DFT results

1T-SnSe2 (space group P-3m1) | LDA | min. optical phonon freq. at Γ (imag. as negative) 127.2 cm⁻¹